Computed values

transition-state theory on r²SCAN+rVV10 gives one N2 molecule in a-Na2Si2O5 (at one cell's bottleneck, in a ring of 3 Na, 3 Si and 6 O atoms, centred 1.04 Å from the nearest atom of the undisturbed glass, closest contact N to Na 2.43 Å) (remark: not checked against measurements; a learned potential made the glass; bonds of the glass change; a lower path may be missing; uncertain by an order of magnitude or more; a real film may be far more permeable) a log10 of the permeability in mol/(m s Pa) (that cell's, dilute gas, 25 °C) of -39.8, a log10 of the permeability in mol/(m s Pa) (that cell's, dilute gas, 200 °C) of -30.8 and a log10 of the permeability in mol/(m s Pa) (that cell's, dilute gas, 400 °C) of -26.1.
transition-state theory on PBE0-D3(BJ) on r²SCAN+rVV10 geometries predicts that one HF molecule in Si40O70 model of amorphous SiOₓ with x = 1.75 (remark: not checked against measurements; the glass is a bond-switching model; uncertain by an order of magnitude or more; a real film may be far more permeable; in some cells one of the path's saddles is unconfirmed, so the barrier may be too low) has a log10 of the permeability in mol/(m s Pa) (dilute gas, 200 °C, median over 5 cells) of -17.9, a log10 of the permeability in mol/(m s Pa) (dilute gas, 400 °C, median over 5 cells) of -17.1 and a log10 of the permeability in mol/(m s Pa) (dilute gas, 900 °C, median over 5 cells) of -16.1.
transition-state theory on r²SCAN+rVV10 gives one CO2 molecule in a-As2Se3 (at the bottleneck of one simulation cell, centered 1.16 Å from the nearest atom of the unperturbed glass, shortest guest–host contact O···As 2.84 Å) (remark: not checked against measurements; a learned potential made the glass; uncertain by an order of magnitude or more; a real film may be far more permeable) a log10 of the permeability in mol/(m s Pa) (that cell's, dilute gas, 25 °C) of -31.3, a log10 of the permeability in mol/(m s Pa) (that cell's, dilute gas, 200 °C) of -25.5 and a log10 of the permeability in mol/(m s Pa) (that cell's, dilute gas, 400 °C) of -22.4.
transition-state theory on r²SCAN on r²SCAN+rVV10 geometries predicts that one H2 molecule in amorphous Hf2Si2O5N2 (remark: not checked against measurements; a learned potential made the glass; uncertain by an order of magnitude or more; a real film may be far more permeable; in some cells what the saddle joins is unconfirmed, or the barrier is only a lower bound for its path) has a log10 of the permeability in mol/(m s Pa) (dilute gas, 25 °C, median over 5 cells) of -34.3, a log10 of the permeability in mol/(m s Pa) (dilute gas, 200 °C, median over 5 cells) of -26.6, a log10 of the permeability in mol/(m s Pa) (dilute gas, 400 °C, median over 5 cells) of -22.7 and a log10 of the permeability in mol/(m s Pa) (dilute gas, 900 °C, median over 5 cells) of -18.7.